Calculated properties

We ran r2SCAN meta-GGA on VW in P4/nmm and found that its interband ε2 (0.5 eV) is 51, its interband ε2 (0.75 eV) is 35, its interband ε2 (1 eV) is 24, its interband ε2 (1.25 eV) is 24, its interband ε2 (1.5 eV) is 27 and its interband ε2 (2 eV) is 24.
We ran r2SCAN+rVV10 on BaSrRhAs in Amm2 and found that its interband ε2 (3 eV) is 9.3 and its interband ε2 (5 eV) is 6.1.
When Ga8Zn6Mg in R-3, No. 148 is calculated with r2SCAN meta-GGA, the interband ε2 (3 eV) is 10 and the interband ε2 (5 eV) is 1.9.
We ran r2SCAN meta-GGA on Pd3Be in Cmcm and found that its interband ε2 (3 eV) is 11 and its interband ε2 (5 eV) is 4.9.
When Mg12Ca in I4/mmm, No. 139 is calculated with r2SCAN meta-GGA, the interband ε2 (0.5 eV) is 162, the interband ε2 (0.75 eV) is 65, the interband ε2 (1 eV) is 57, the interband ε2 (1.25 eV) is 48, the interband ε2 (1.5 eV) is 29 and the interband ε2 (2 eV) is 12.
When RuHoGe in Pnma, No. 62 is calculated with r2SCAN meta-GGA, the interband ε2 (3 eV) is 14 and the interband ε2 (5 eV) is 9.7.
When PdMoTi6 in I4/mmm, No. 139 is calculated with r2SCAN meta-GGA, the interband ε2 (3 eV) is 17 and the interband ε2 (5 eV) is 7.1.
When Ni4CoNb in F-43m, No. 216 is calculated with r2SCAN meta-GGA, the interband ε2 (0.5 eV) is 129, the interband ε2 (0.75 eV) is 110, the interband ε2 (1 eV) is 67, the interband ε2 (1.25 eV) is 42, the interband ε2 (1.5 eV) is 43 and the interband ε2 (2 eV) is 25.
We ran r2SCAN meta-GGA on Zr6NiAs2 in P-62m and found that its interband ε2 (0.5 eV) is 60, its interband ε2 (0.75 eV) is 35, its interband ε2 (1 eV) is 32, its interband ε2 (1.25 eV) is 33, its interband ε2 (1.5 eV) is 32 and its interband ε2 (2 eV) is 20.
When Ru2AcB2 in Fddd, No. 70 is calculated with r2SCAN meta-GGA, the interband ε2 (3 eV) is 14 and the interband ε2 (5 eV) is 9.4.
We ran r2SCAN meta-GGA on Ba2PdAg2 in C2/m and found that its interband ε2 (0.5 eV) is 32, its interband ε2 (0.75 eV) is 28, its interband ε2 (1 eV) is 19, its interband ε2 (1.25 eV) is 15, its interband ε2 (1.5 eV) is 13 and its interband ε2 (2 eV) is 11.
When Rh5ZrSc2B2 in P4/mbm, No. 127 is calculated with r2SCAN meta-GGA, the interband ε2 (3 eV) is 16 and the interband ε2 (5 eV) is 14.
We ran r2SCAN meta-GGA on Mo3V2TiB4 in Amm2, No. 38 and found that its interband ε2 (0.5 eV) is 90, its interband ε2 (0.75 eV) is 55, its interband ε2 (1 eV) is 43, its interband ε2 (1.25 eV) is 35, its interband ε2 (1.5 eV) is 30 and its interband ε2 (2 eV) is 28.
We ran r2SCAN meta-GGA on AlZn3Ca3 in Cmcm, No. 63 and found that its interband ε2 (0.5 eV) is 79, its interband ε2 (0.75 eV) is 57, its interband ε2 (1 eV) is 38, its interband ε2 (1.25 eV) is 28, its interband ε2 (1.5 eV) is 27 and its interband ε2 (2 eV) is 14.
When Pt15HfMg4 in P4/mmm, No. 123 is calculated with r2SCAN meta-GGA, the interband ε2 (3 eV) is 16 and the interband ε2 (5 eV) is 6.7.
When Rh2Ca2O7 in Fd-3m, No. 227 is calculated with r2SCAN meta-GGA, the interband ε2 (0.5 eV) is 37, the interband ε2 (0.75 eV) is 16, the interband ε2 (1 eV) is 11, the interband ε2 (1.25 eV) is 8.7, the interband ε2 (1.5 eV) is 4.6 and the interband ε2 (2 eV) is 2.5.
When AlNi4Sc2Si3 in P-4m2, No. 115 is calculated with r2SCAN meta-GGA, the interband ε2 (0.5 eV) is 61, the interband ε2 (0.75 eV) is 40, the interband ε2 (1 eV) is 28, the interband ε2 (1.25 eV) is 17, the interband ε2 (1.5 eV) is 12 and the interband ε2 (2 eV) is 11.
When Ga2SnBi2 in I4/mmm is calculated with r2SCAN+rVV10, the interband ε2 (3 eV) is 13 and the interband ε2 (5 eV) is 2.7.
When La2Pd4SnGe3 in P-4m2 is calculated with r2SCAN meta-GGA, the interband ε2 (3 eV) is 7.9 and the interband ε2 (5 eV) is 8.3.
When SrIr2Al2 in I4/mmm is calculated with r2SCAN meta-GGA, the interband ε2 (0.5 eV) is 76, the interband ε2 (0.75 eV) is 33, the interband ε2 (1 eV) is 19, the interband ε2 (1.25 eV) is 12, the interband ε2 (1.5 eV) is 14 and the interband ε2 (2 eV) is 27.
When GaSc2YC in P4/mmm, No. 123 is calculated with r2SCAN meta-GGA, the interband ε2 (0.5 eV) is 23, the interband ε2 (0.75 eV) is 17, the interband ε2 (1 eV) is 15, the interband ε2 (1.25 eV) is 14, the interband ε2 (1.5 eV) is 14 and the interband ε2 (2 eV) is 20.
When Dy2Rh3Si5 in C2/c is calculated with r2SCAN meta-GGA, the interband ε2 (3 eV) is 13 and the interband ε2 (5 eV) is 11.
When MgLa3 in Pm-3m, No. 221 is calculated with r2SCAN meta-GGA, the interband ε2 (3 eV) is 7.4 and the interband ε2 (5 eV) is 4.7.
We ran r2SCAN meta-GGA on PdGaSn in Pnma and found that its interband ε2 (3 eV) is 14 and its interband ε2 (5 eV) is 6.7.
We ran r2SCAN meta-GGA on Sn2Pd2Ca in P4/nmm, No. 129 and found that its interband ε2 (3 eV) is 4.2 and its interband ε2 (5 eV) is 6.9.
When PtLa3N in Pnma, No. 62 is calculated with r2SCAN meta-GGA, the interband ε2 (3 eV) is 5.8 and the interband ε2 (5 eV) is 8.8.
We ran r2SCAN meta-GGA on Y2TaNi9 in P4/mmm and found that its interband ε2 (3 eV) is 25 and its interband ε2 (5 eV) is 6.9.
We ran r2SCAN meta-GGA on SrMg6Au4 in P-6m2 and found that its interband ε2 (0.5 eV) is 97, its interband ε2 (0.75 eV) is 78, its interband ε2 (1 eV) is 45, its interband ε2 (1.25 eV) is 28, its interband ε2 (1.5 eV) is 19 and its interband ε2 (2 eV) is 13.
When Co2Y3B2N3 in I4/mmm, No. 139 is calculated with r2SCAN meta-GGA, the interband ε2 (3 eV) is 8.4 and the interband ε2 (5 eV) is 4.8.
We ran r2SCAN meta-GGA on CaMgAg4Ga2 in R-3m and found that its interband ε2 (3 eV) is 13 and its interband ε2 (5 eV) is 3.6.
We ran r2SCAN meta-GGA on CaNiRh2C in P4/mmm and found that its interband ε2 (3 eV) is 11 and its interband ε2 (5 eV) is 4.0.
We ran r2SCAN meta-GGA on Ga5Sr2Ge in Cmcm, No. 63 and found that its interband ε2 (0.5 eV) is 37, its interband ε2 (0.75 eV) is 37, its interband ε2 (1 eV) is 28, its interband ε2 (1.25 eV) is 27, its interband ε2 (1.5 eV) is 27 and its interband ε2 (2 eV) is 27.